Calculated properties

At the CHGNet 0.3.0 (machine-learned potential) level, Li2TaSbO6 (R-3) shows a frequency of the lowest Γ-point optical mode (negative values denote imaginary frequencies) of -101.7 cm^-1.
According to PBEsol, GaBP<sub>2</sub> (P-4m2) (remark: without LO-TO splitting) has a highest optical phonon frequency at Γ of 675 cm^-1.